RbAgHfTe3 in P2_1/m / DFT-r2SCAN / ρ: 6.33 g/cm3 / decomposition energy ΔEd (compound minus competing phases): -5 meV per atom / energy of cohesion: 3.72 eV atom⁻¹
MnPdGe in P-62m, (0001) surface / RPBE / DFT-RPBE OH adsorption energy: -1.01 eV
β-CdP2 / revTPSS / ρ: 4.12 g/cm3; vs experiment: CdP2 (tetragonal): density 4.19 g/cm³
C14 SrMg2 in P63/mmc, (10-11) surface / DFT-r2SCAN / E_surf: 0.7 J/m2
CuCd2GaS4 in Cm / DFT-HSE06 / calculated Eg (direct): 1.27 eV / calculated band gap including spin-orbit coupling: 1.25 eV / ρ: 4.39 g/cm3 / decomposition energy ΔEd (compound minus competing phases): 67 meV per atom
BaGeO3 in P21/c / DFT-r2SCAN / net magnetic moment μ: 0.0 μB/atom
K2ZnSiO4 in Pca21 / DFT-r2SCAN / E_form: -2.3 eV atom⁻¹
Dy3Ni3Cu in Cmcm / DFT-r2SCAN / E_form: -0.4 eV atom⁻¹
WNiP in P-62m / DFT-r2SCAN / net magnetic moment μ: 0.0 μB/atom
Cs6K3AlSb4 in P6_3/mmc / DFT-HSE06 / calculated Eg (direct): 1.42 eV
Nb5GaC2 (001) surface in Immm / DFT-r2SCAN / E_vac − EF: 4.3 eV
CaPb3Te4 in R-3m / DFT-r2SCAN / modulus of rigidity (G): 25 GPa / modulus of elasticity in tension: 63 GPa
barite-type BaMnO4 / DFT-HSE06 / E_form: -1.8 eV atom⁻¹; vs experiment: formation enthalpy -1225.9 kJ/mol, or -2.1176 eV/atom (single crystal, 298 K)
Zn2GeO4 in Pnma / a search for surface states (r²SCAN) / calculated band gap narrowing due to unoccupied surface states: 0.00 eV / calculated band gap narrowing due to occupied surface states: 0.46 eV / calculated total in-gap energy width of surface states: 0.46 eV
Ca4Bi2O in I4/mmm / DFT-r2SCAN / ρ: 5.34 g/cm3 / decomposition energy ΔEd (compound minus competing phases): -59 meV per atom / energy of cohesion: 3.98 eV atom⁻¹
Zn2GeSiN4 in P21, Sn on Zn's site / the study of a defect in HSE06 (with r²SCAN's lattice and size correction) / HSE06 donor charge transition level below the conduction band minimum: 0.87 eV / min(ET − EV, EC − ET) for the deepest defect level in HSE06: 1.12 eV
CsK2PdF5 in P4/mbm / r²SCAN+rVV10 / net magnetic moment μ: 0.0 μB/atom
Ti16PtSi31 in C2 / DFT-r2SCAN / volume: 14 Å3/atom
TaNiB (111) surface in Cmcm, non-spin-polarized / DFT-r2SCAN / E_surf: 2.8 J/m2
Na2AgAl3(P2S6)3 in C2 / r²SCAN+rVV10 / self-trapped hole (STH) binding energy: 0.23 eV / energy of the self-trapped hole level above the valence band maximum: 0.57 eV
Zr5N in C2/c, non-spin-polarized / DFT-r2SCAN / volume: 20 Å3/atom
alpha-NaFeO2-type SrHfN2 in R-3m / G0W0 with the Wannier-Mott model (from r²SCAN) (remark: estimated for the indirect exciton, with the direct one at 1.78 eV, and with the binding by the Wannier-Mott model) / calculated G0W0+BSE optical gap: 1.13 eV
CaGeN (110) surface in P4/nmm / DFT-r2SCAN / E_vac − EF: 2.9 eV
MgCu2Ga3 in Immm / DFT-r2SCAN / net magnetic moment μ: 0.0 μB/atom